Calculated properties

rev-vdW-DF2 predicts that CH3CH2CH2C adsorbed on the W (110) facet has a shortest C–W bond length between adsorbate and surface of 2.09 Å and a max. C-C bond length (adsorbate) of 1.53 Å.